Simulation summary

r2SCAN on r2SCAN+rVV10 geometries run on hydroxylated monoclinic HfO2(001), with 7.6 bridging OH per nm², intact adsorbed EtSH, coverage 0.95 per nm² finished: shift of the vacuum level by the adsorbate (relative to the adsorbate-free surface) = -0.66 eV
r2SCAN on r2SCAN+rVV10 geometries run on clean β-Ga2O3(010) surface, reacted ZrCl4 (split into Cl3Zr (on Ga and O) and Cl (on Ga)), θ = 0.73 nm⁻² (remark: the surface is metastable, as it has a lower form; other products may be lower) finished: shift of the vacuum level by the adsorbate (relative to the adsorbate-free surface) = 0.58 eV
r2SCAN on r2SCAN+rVV10 geometries run on clean m-ZrO2(-111), reacted BuSH (split into C4H9S (on Zr) and H (on O)), θ = 0.75 nm⁻² (remark: other products may be lower) finished: shift of the vacuum level by the adsorbate (relative to the adsorbate-free surface) = -0.34 eV
r2SCAN on r2SCAN+rVV10 geometries run on am-Al2O3 with a surface OH concentration of 7.2 per nm², intact adsorbed SiMe3(NEt2), θ = 0.90 nm⁻² (remark: one small patch, and a learned potential made the glass; the surface is metastable, as it has a lower form) finished: shift of the vacuum level by the adsorbate (relative to the adsorbate-free surface) = -0.40 eV
r2SCAN on r2SCAN+rVV10 geometries run on bare α-quartz SiO2(0001), closed by siloxane bridges, adsorbed product of the step HfCl4 → HfCl3* + Cl*, θ = 0.70 nm⁻² (remark: the product may have lower forms) finished: shift of the vacuum level by the adsorbate (relative to the adsorbate-free surface) = 0.66 eV
r2SCAN on r2SCAN+rVV10 geometries run on clean rutile TiO2(110), adsorbed product of the step TiCl4 → TiCl3* + Cl*, θ = 0.87 nm⁻² (remark: the product may have lower forms) finished: shift of the vacuum level by the adsorbate (relative to the adsorbate-free surface) = 0.44 eV
r2SCAN on r2SCAN+rVV10 geometries run on bare β-Si3N4(0001), intact adsorbed AlEt3, coverage 0.67 per nm² (remark: the surface is metastable, as it has a lower form; at best metastable, as a reacted form is lower) finished: shift of the vacuum level by the adsorbate (relative to the adsorbate-free surface) = -1.10 eV
r2SCAN on r2SCAN+rVV10 geometries run on clean Ge(100)-p(2×2) surface with asymmetric dimers, adsorbed product of the step SiH(NMe2)3 → SiH(NMe2)2* + NMe2*, θ = 0.78 nm⁻² (remark: the product may have lower forms) finished: shift of the vacuum level by the adsorbate (relative to the adsorbate-free surface) = -1.17 eV